DFT results

1. TiSi2O6 (space group C2): r2SCAN (remark: doubtful: it includes the strain energy of another functional's geometry) ΔE_mix vs. P3221 SiO2 and P3221 TiO2 8.552 meV/atom